GLLB-SC gives BaCaZnP₂ in #36 a mh* (harmonic average over directions) of 0.393 mₑ. LDA predicts that Pt5S8Se2 in P-3m1 has a mh* (harmonic average over directions) of 0.733 mₑ. LDA gives C₉H₄Cl₃IO in #2 (pressurized to 3 GPa) a mh* (harmonic average over directions) of 2.151 mₑ. PBEsol predicts that Na₂AuCoO₄ in #6 ((100) biaxial strain, ε∥ = +2%, ε⊥ = 0) (remark: doubtful) has a mh* (harmonic average over directions) of 4.452 mₑ. HSE06 predicts that KAgCrO₄ in #82 (remark: doubtful) has a mh* (harmonic average over directions) of 5.395 mₑ. r2SCAN+D3(BJ) predicts that TaOBr2I in C2/m has a mh* (harmonic average over directions) of 2.083 mₑ. r2SCAN gives ScB₂YN₄ in #25 a mh* (harmonic average over directions) of 1.284 mₑ. HSE06 predicts that NaAg₂AlCl₆ in #225 (remark: doubtful) has a mh* (harmonic average over directions) of 1.500 mₑ. HSE06 predicts that Cs₂NiCl₅ in #123 has a mh* (harmonic average over directions) of 1.447 mₑ, a Voigt–Reuss–Hill shear modulus of 7.33 GPa, a Young's modulus (Voigt–Reuss–Hill average) of 18.21 GPa, a highest Gamma-point phonon wavenumber of the calculated cell of 352.1 cm^-1, a largest atomic spin magnetic moment of 1.014 Bohr magnetons and a Poisson's ratio (Voigt–Reuss–Hill average) of 0.243. PBEsol gives Mg₆Te₅Se in #12 (under +1.2% shear between [001] and [010]) (remark: doubtful) a mh* (harmonic average over directions) of 0.319 mₑ. HSE06+D3 predicts that C₂As₄O₄Se₃ in #15 (remark: doubtful) has a mh* (harmonic average over directions) of 1.284 mₑ. LDA predicts that C₅H₆IN₃O₂ in #19 (pressurized to 2 GPa) (remark: doubtful) has a mh* (harmonic average over directions) of 6.022 mₑ. PBEsol gives Ag₃CuS₂ in #88 (remark: doubtful) a mh* (harmonic average over directions) of 0.578 mₑ. mBEEF predicts that SrMg2P2O8 in R-3 (on the lattice of SrMg2As2O8) (remark: doubtful) has a mh* (harmonic average over directions) of 3.155 mₑ. HSE06 predicts that Rb₂LiAsF₆ in #225 (remark: doubtful) has a mh* (harmonic average over directions) of 2.566 mₑ. r2SCAN+rVV10 gives Zr2S2SeTe in Pm (remark: doubtful) a mh* (harmonic average over directions) of 0.418 mₑ. r2SCAN predicts that In₃Al₂PSb₄ in #5 (-1.5% (001) biaxial strain) has a mh* (harmonic average over directions) of 0.150 mₑ, a strain-induced change in total energy of 4.117 meV/atom and an average in-plane stress (tensile positive) of -1.452 GPa. HSE06+D3 predicts that C₆N₆O₃ in #4 (pressurized to 2 GPa) (remark: doubtful) has a mh* (harmonic average over directions) of 3.629 mₑ. PBEsol gives monoclinic AgSbS₂ in #15 (remark: doubtful) a mh* (harmonic average over directions) of 0.896 mₑ. r2SCAN predicts that KLaZr₂O₆ in #123 (remark: doubtful) has a mh* (harmonic average over directions) of 1.605 mₑ. MVS gives C6N4 in P21/c (-0.8% biaxial strain in the (010) plane) (remark: doubtful) a mh* (harmonic average over directions) of 2.018 mₑ. r2SCAN gives Ag2MgSiO4 in I-4 (at 6 GPa) (remark: doubtful) a mh* (harmonic average over directions) of 2.453 mₑ. optB88-vdW gives Bi₂InS₄Cl in #12 (remark: doubtful) a mh* (harmonic average over directions) of 0.604 mₑ. HLE17 gives In₂Ga₂STe₃ in #156 a mh* (harmonic average over directions) of 0.311 mₑ.